First-principles data

At the DFT (PBEsol) level, Cd7ZnS8 (P3m1) (-0.8% equibiaxial strain in (11-20)) shows a unit-cell edge length a of 4.056 Å, a unit cell dimension c of 26.47 Å, a calculated density of 4.842 g/cm³, an average nearest-neighbour interatomic distance of 2.473 Å, a shortest S–neighbor distance in the first coordination shell of 2.319 Å and a longest S–neighbour distance in the first coordination sphere of 2.517 Å.